DFT results

Fe$_{6}$MgGe$_{6}$ in P6/mmm, (10-11) surface plane; DFT-r2SCAN; specific surface energy: 1.37 J m⁻²
Magnéli phase Ti$_{8}$O$_{15}$, (011) surface plane; DFT-r2SCAN; specific surface energy: 1.18 J m⁻²
RbFeCO$_{6}$Se in R3, (10-17) surface plane; r2SCAN+U+rVV10; specific surface energy: 0.35 J m⁻²
Rh$_{3}$FeMn$_{2}$ in P-3m1, (10-10) surface plane; DFT-r2SCAN; specific surface energy: 2.29 J m⁻²
GdPb$_{11}$SbTe$_{17}$ in P1, (210) surface plane; r2SCAN+rVV10; specific surface energy: 0.40 J m⁻²
Nd2Ir2O7 in Imm2, (110) surface; DFT-r2SCAN; specific surface energy: 1.23 J m⁻²
BaCaTe2 in R-3m, (10-14) surface; r2SCAN+rVV10; specific surface energy: 0.41 J m⁻²
Lu$_{2}$Ba$_{2}$Se$_{5}$ in Cmc2$_{1}$, (010) surface plane, alternative slab cut; DFT-r2SCAN; specific surface energy: 0.45 J m⁻²
In$_{3}$Sc$_{5}$Mg$_{4}$S$_{16}$ in P2, (010) surface plane; r2SCAN+rVV10 (remark: may be polar); specific surface energy: 0.90 J m⁻²
CaSrSiO$_{4}$ in P2$_{1}$/c, (11-1) surface plane; DFT-r2SCAN (remark: perhaps lowered by a distortion); specific surface energy: 0.93 J m⁻²
TiSnO3 in P6322, (0001) surface; r2SCAN+rVV10; specific surface energy: 0.13 J m⁻²
Al$_{4}$Ni$_{3}$Mn in R-3m, (01-18) surface plane; DFT-r2SCAN; specific surface energy: 1.60 J m⁻²